Computed values

At the r2SCAN+rVV10 on rescaled rev-vdW-DF2 geometries level, inward diffusion of O at the Si-terminated hexagonal MoSi2(10-11) surface (oxygen at 1.4 atoms per nm², moving from its lowest energy minimum at depths up to 2.15 Å to its lowest at depths of 2.15 to 4.3 Å) (remark: not checked against measurements; a host atom moved far off its site; not the effective barrier, as the route passes a lower minimum that would trap the atom) shows a transition-state energy relative to the initial state, excluding zero-point energy of 1.35 eV.

At the BEEF-vdW on rescaled rev-vdW-DF2 geometries level, inward boron diffusion at RuAl(100) (Al-terminated) (boron coverage 1.4 nm⁻², from the most favorable site on the surface to the most favorable one at most 2.15 Å beneath it) (remark: not checked against measurements; not the effective barrier, as the route passes a lower minimum that would trap the atom) shows a transition-state energy relative to the initial state, excluding zero-point energy of 0.74 eV.

According to rev-vdW-DF2, out-diffusion of P toward the Si/Ti-terminated C54 TiSi2(131) surface (axes a < b < c, 1.4 P atoms/nm², from its most stable site 2.15 to 4.3 Å deep to that up to 2.15 Å deep) (remark: not checked against measurements; metastable, as a structure with a displaced host atom lies over 1 eV lower; the saddle leads to a state with a displaced host atom; not the effective barrier, as the route passes a lower minimum that would trap the atom) has a transition-state energy relative to the initial state, excluding zero-point energy of 0.09 eV.

According to rev-vdW-DF2, outward diffusion of F at the Ru/Si-terminated CsCl-type RuSi(110) surface (least tightly bound of 7 adsorbed F per cell (9.6 per nm²), returning to its most stable surface site from its most stable site up to 2.15 Å below, with the others kept on the surface) (remark: not checked against measurements; a host atom moved far off its site; metastable, as a structure with a displaced host atom lies over 1 eV lower; the saddle leads to a state with a displaced host atom; not the effective barrier, as the route passes a lower minimum that would trap the atom) has a transition-state energy relative to the initial state, excluding zero-point energy of 0.18 eV.

According to BEEF-vdW on rescaled rev-vdW-DF2 geometries, outward diffusion of N at the Si-terminated PtSi(011) surface (axes b < a < c, 1.3 N atoms/nm², from its most stable site up to 2.37 Å deep to that on the surface) (remark: not checked against measurements; a whole plane shifted sideways, so it may depend on the slab's size; the saddle leads to a state with a displaced host atom; not the effective barrier, as the route passes a lower minimum that would trap the atom) has a transition-state energy relative to the initial state, excluding zero-point energy of 1.35 eV.

According to rev-vdW-DF2, migration of atomic fluorine out toward the stepped (211) face of rhodium (1.4 F atoms/nm², from the lowest-energy site at a depth of 2.15–4.3 Å to the lowest-energy site within 2.15 Å below the surface) (remark: not checked against measurements; metastable, as a structure with a displaced host atom lies lower; the saddle leads to a state with a displaced host atom; not the effective barrier, as the route passes a lower minimum that would trap the atom) has a transition-state energy relative to the initial state, excluding zero-point energy of 0.20 eV.

According to r2SCAN+rVV10 on rescaled rev-vdW-DF2 geometries, O penetration into NiSi(010) (Ni/Si termination) (cell axes with b < a < c, weakest-bound atom of 5.2 O/nm² adsorbed (3 per cell), the other adatoms kept on the surface, from the most stable site within the top 2.15 Å to the most stable site 2.15–4.3 Å below the surface) (remark: not checked against measurements; a whole plane shifted sideways, so it may depend on the slab's size; metastable, as a structure with a displaced host atom lies lower; the saddle leads to a state with a displaced host atom; not the effective barrier, as the route passes a lower minimum that would trap the atom) has a transition-state energy relative to the initial state, excluding zero-point energy of 1.92 eV.

At the rev-vdW-DF2 level, F diffusing outward at the Cu(111) surface (weakest-bound F_ads of 3 per cell (5.9 atoms nm⁻²), starting 2.15–4.3 Å below the surface and ending in the first 2.15 Å below it, both at minimum-energy sites, coadsorbates staying on the surface) (remark: not checked against measurements; a host atom moved far off its site; metastable, as a structure with a displaced host atom lies lower; a lower minimum on the inner side makes the barrier from there higher; the saddle leads to a state with a displaced host atom; not the effective barrier, as the route passes a lower minimum that would trap the atom) shows a transition-state energy relative to the initial state, excluding zero-point energy of 0.00 eV.

At the BEEF-vdW on rescaled rev-vdW-DF2 geometries level, outward O diffusion at the N-terminated (10-11) surface of ε-TaN (least tightly bound of 8 adsorbed O per cell (9.5 per nm²), returning to its most stable surface site from its most stable site up to 2.15 Å below, with the others kept on the surface) (remark: not checked against measurements; the layer reconstructs the surface, and other reconstructions may be lower; a whole plane shifted sideways, so it may depend on the slab's size; the highest saddle may be that of a move along the surface; the saddle leads to a state with a displaced host atom; not the effective barrier, as the route passes a lower minimum that would trap the atom) shows a transition-state energy relative to the initial state, excluding zero-point energy of 1.76 eV.

According to BEEF-vdW on rescaled rev-vdW-DF2 geometries, inward diffusion of Cl at the Co/Si-terminated CoSi2(110) surface (1.2 Cl atoms/nm², from its most stable site up to 2.15 Å deep to that 2.15 to 4.3 Å deep) (remark: not checked against measurements; metastable, as a structure with a displaced host atom lies over 1 eV lower; a lower route may have been missed; the saddle leads to a state with a displaced host atom; not the effective barrier, as the route passes a lower minimum that would trap the atom) has a transition-state energy relative to the initial state, excluding zero-point energy of -0.01 eV.